Task: estimate the r2SCAN meta-GGA result for NiCuAl2 (P4/mmm) (+1% uniaxial strain along [001]).
Answer: V/N 12.3 Å3/atom

Q: What does GGA-PBEsol give for LiLu4AlSe8 (F-43m, No. 216)?
A: The V/N is 25.2 Å3/atom.

Task: estimate the PET-OMAD-S (machine-learned potential) result for Sc4InN5 (I4/mmm, No. 139).
Answer: V/N 11.4 Å3/atom

Q: What does GGA-PBE give for CuTi4AlSe8 (F-43m, No. 216)?
A: The V/N is 21.6 Å3/atom.